At the PBEsol level, a nanosheet of germanium shows an average nearest-neighbour interatomic distance of 2.334 angstrom, a thickness excluding van der Waals radii of 0.000 angstrom, a unit cell dimension a of 4.043 angstrom and a Ge-site bond length averaged over the 3 nearest neighbours of 2.334 angstrom.
At the PBEsol level, SnGe2N4 (space group R3m) (+3.6% shear strain between [1-100] and [11-20]) shows an average nearest-neighbour interatomic distance of 1.974 angstrom, a shortest center-to-vertex distance in the N coordination polyhedron of 1.903 angstrom and a distance from nitrogen to the furthest atom in its first coordination sphere of 2.143 angstrom.
According to PBE, molybdenum(IV) oxide (space group #136) (on the lattice of MnO2) has an average nearest-neighbour interatomic distance of 1.843 angstrom and a Mo-site bond length averaged over the 6 nearest neighbours of 1.903 angstrom.
At the r2SCAN level, PbHfN2 (space group P4/nmm) (on the lattice of PbTiN2) shows an average nearest-neighbour interatomic distance of 2.065 angstrom and a Hf-site bond length averaged over the 5 nearest neighbours of 2.074 angstrom.